Simulation summary

formula & system & theory & remark & work of adhesion [J/m²] & work of separation (each face keeping its interfacial atoms) [J/m²] \\
\hline
the coincidence interface of W(110) with N-terminated TiN(111) & matched at 14:13 surface cells, rotated by 0.8°, TiN strained by 0.8% and -2.2% & r2SCAN & this method missed its lab check; an idealized interface & 4.57 & 4.90 \\